DFT results

Calculations on tetragonal Ti2NiSi2 (P4/mbm) with DFT (r2SCAN) yield a density of states N(E) averaged over approximately E_F ± 0.4 eV of 0.537 states/eV per atom, a G_VRH of 110.6 GPa, an aggregate Young's modulus Y (VRH) of 273.0 GPa, an elastic modulus C11 of 299.6 GPa, an elastic modulus C12 of 98.35 GPa and an elastic modulus C13 of 122.9 GPa.
With DFT (r2SCAN), we obtain for the (010) monoclinic PbSnSSe surface (Cm) (slab thickness = 10.6 Å) a VBM depth below vacuum of 5.05 eV.
Calculations on triclinic AuAg4In (P-1) with BLYP yield a density of states N(E) averaged over approximately E_F ± 0.4 eV of 0.282 states/eV per atom.
With DFT (r2SCAN), we obtain for an antimony dopant on a silicon site in orthorhombic SrRh2SiGe (Cmme) (1-in-6 replacement) an a-axis length of 6.061 Å, a b-axis lattice constant of 6.061 Å, a lattice constant c of 10.04 Å, a mean dopant–neighbour distance over the 5 closest atoms of 2.628 Å and a relative change in volume per atom of 2.170 %.
With DFT (PBEsol), we obtain for a neutral vacant oxygen site in tetragonal Ba2SrMgO (P4/mmm) (30 atoms/cell) a density of states N(E) averaged over approximately E_F ± 0.4 eV of 0.867 states/eV per atom.
Calculations on a chlorine dopant on a fluorine site in cubic HfTiF6 (Fm-3m) (1-in-24 replacement) with DFT (r2SCAN) yield an a-axis length of 8.122 Å, a mean dopant–neighbour distance over the 2 closest atoms of 2.470 Å and a relative change in volume per atom of -2.185 %.
Calculations on a rhenium dopant on an yttrium site in 2H-YCuO2 (1-in-8 replacement) with WC yield a net spin magnetization integrated over the cell of 2 Bohr magnetons and a highest spin magnetic moment among all atomic sites of 1.583 Bohr magnetons.
With SOGGA, we obtain for Tl substituting for Al (12-fold site) in Sr3Al11 (C2/m) (1 in 22) a density of states N(E) averaged over approximately E_F ± 0.4 eV of 0.384 states/eV per atom.